compound & space group & functional & K$_{0}$ [GPa] \\
\hline
GaZnTi$_{2}$ & P4/mmm, no. 123 & PBEsol & 127 \\